{"formula": "In and Gd co-doped wurtzite AlN (8.33% and 8.33% of cation sites, respectively)", "case": "zero external stress, random alloy modelled by one Al₄₀In₄Gd₄N₄₈ SQS", "xc": "LDA", "c-axis longitudinal speed of sound under open-circuit conditions [km/s]": 8.85}
{"formula": "wurtzite GaN with Lu on 33.3% of the cation sites", "case": "(0001) film at +2% biaxial strain, one quasi-random Ga32Lu16N48 cell", "xc": "GGA-PBEsol", "remark": "not checked against measurements", "c-axis longitudinal speed of sound under open-circuit conditions [km/s]": 5.46}
{"formula": "Zn and Hf co-doped wurtzite GaN (8.33% and 8.33% of cation sites, respectively)", "case": "(0001) film, εxx = εyy = +2%, single SQS cell (Ga₄₀Zn₄Hf₄N₄₈)", "xc": "LDA", "remark": "not checked against measurements", "c-axis longitudinal speed of sound under open-circuit conditions [km/s]": 7.01}